Simulation summary

In7NP6 [Cm], P-site As (site 3 of 3), 1-in-12 replacement
functional: PET-OMAD-S+D3(BJ) (machine-learned potential)
substitution energy: 0.09 eV

V6RhCu [Pm-3], Rh-site Fe, 1-in-4 replacement
functional: HSE
substitution energy: 2.29 eV

Re3P4 [P-1], neutral Re vacancy (6-fold site), Re-rich environment, 35 atoms per supercell
functional: TM
remark: doubtful: it includes the strain energy of another functional's geometry
formation energy: 2.06 eV

HfZrSbAs [P-6m2], (11-20) surface plane, d_slab = 9.7 Å
functional: SCAN+rVV10
density of states within about 0.2 eV of the Fermi level: 0.465 states/eV per atom

SrMn2Sb2 [P-3m1], Sb-site Sn, 1-in-12 replacement
functional: HSE
remark: doubtful: it includes the strain energy of another functional's geometry
substitution energy: 1.61 eV

Cs2ThI6, film with its surfaces parallel to the (111) planes, ~14 Å thick, indexed on the ordered crystal's axes
functional: HSE
ionization potential: 6.49 eV

Pd2InGa [P4/mmm]
functional: PET-MAD-S 1.6 (machine-learned potential)
volume: 16.0 Å³ per atom

TlInSe [C2/m], (100) surface plane, d_slab = 5.4 Å
functional: GGA-PBEsol
electron affinity: 3.62 eV

YCu4Zn2 [I4/mmm], (100) surface plane, d_slab = 15.9 Å
functional: HSE
work function: 4.03 eV

Rh5Ga2Ge [Pbam], neutral Ge-on-Ga antisite, 32-atom cell, μi = μi(pure element)
functional: PET-OMAD-S (machine-learned potential)
formation energy: 0.04 eV

MoO2 [Fm-3m], (111) surface, 8.5 Å film
functional: HSE
remark: doubtful: two programs disagree under PBEsol
net magnetic moment: 0.67 μB per atom

Ta4Nb2Si2C7P [Cm], middle pair
functional: HSE
density of states within about 0.4 eV of the Fermi level: 0.251 states/eV per atom

Ba2ScP2 [C2/c]
functional: GGA-PBEsol
density of states within about 0.4 eV of the Fermi level: 0.586 states/eV per atom

MgNi2Ga, film with its surfaces parallel to the (110) planes, ≈8 Å thick, Ga → Sn substitution at the outermost Ga sites
functional: mBEEF
density of states within about 0.2 eV of the Fermi level: 0.614 states/eV per atom

wurtzite-stannite MgCu2SiS4, Mg-site Te, 1-in-4 replacement
functional: GAM
substitution energy: 3.81 eV

Au2Cu [I4/mmm]
functional: HSEsol+SOC
calculated band gap: 0.00 eV

FrKI2 [R-3m], (10-10) surface, 12.0 Å film
functional: GGA-PBEsol
electron affinity: 2.10 eV

Hf2CoCuGe2 [P3m1], (11-20) surface plane, d_slab = 8.1 Å
functional: r²SCAN
density of states within about 0.2 eV of the Fermi level: 0.526 states/eV per atom

P2Se [P2_1/m], Se-site Sb, 1-in-8 replacement
functional: r²SCAN+D3(BJ)
lattice constant a: 5.230 Å
lattice constant b: 3.408 Å
lattice constant c: 7.492 Å
mean distance from the doped site to its 2 nearest neighbours: 2.555 Å
change in volume per atom: 0.567 %

LaSc2NO2 [P-3m1], neutral La vacancy, simulation box of 54 atoms
functional: r²SCAN
density of states within about 0.4 eV of the Fermi level: 0.243 states/eV per atom

GaAlBAs2P [C2]
functional: WC
remark: doubtful: it includes the strain energy of another functional's geometry
formation energy: -0.14 eV per atom

Fr2AgInCl6 [Fm-3m], neutral Cl vacancy, 40-atom cell, from the pure elements
functional: N12
remark: doubtful
formation energy: 2.25 eV

Ti4Ag2Al9Fe [Cm], near configuration
functional: r²SCAN
density of states within about 0.4 eV of the Fermi level: 0.471 states/eV per atom
spin polarisation near the Fermi level: -6.52 %
net spin moment of the cell: 4.398 μB
largest spin moment on one atom: 2.804 μB

tantalum diarsenide, film with its surfaces parallel to the (101) planes, ≈10-Å-thick layer
functional: GGA-PBEsol
density of states within about 0.2 eV of the Fermi level: 0.479 states/eV per atom

TaNb4Ga3 [C2/c], neutral Nb vacancy, simulation box of 32 atoms
functional: r²SCAN+SOC
density of states within about 0.4 eV of the Fermi level: 0.608 states/eV per atom

AlIn2Ga3PAs5 [R3]
functional: GGA-PBEsol
energy of mixing from In3Ga3PAs5 and Al3Ga3PAs5 in the R3 structure: -0.879 meV/atom

FeCo3Ni3 [P63/m], neutral Fe-on-Ni antisite, 28-atom cell, from the pure elements
functional: HSE
remark: doubtful: it includes the strain energy of another functional's geometry
formation energy: 0.28 eV

In2GaAlO6 [P1], neutral O vacancy (next to 2 Al and 1 In), simulation box of 30 atoms
functional: HSE06@PBE
calculated widest gap near the Fermi level: 2.091 eV
calculated gap between filled and empty levels: 2.091 eV

Mg2ScWO6 [R3], Ca substituting for Mg (site 2 of 2), 1 in 8
functional: r²SCAN+D3(BJ)-ATM+SOC
remark: doubtful: it includes the strain energy of another functional's geometry
substitution energy: -0.40 eV

Mg4Ag5Bi [P4/mmm], Bi-site Pb, 1-in-4 replacement
functional: GGA-PBEsol
remark: doubtful
density of states within about 0.4 eV of the Fermi level: 0.276 states/eV per atom

Zr2TiGa2 [P4/mbm]
functional: PBEsol+DMFT
calculated band gap: 0.00 eV

Rh2Co12NiPt [I4/mmm]
functional: r²SCAN
remark: doubtful: it includes the strain energy of another functional's geometry
energy of mixing from RhCo6Pt and RhCo6Ni in the P4/mmm structure: 5.399 meV/atom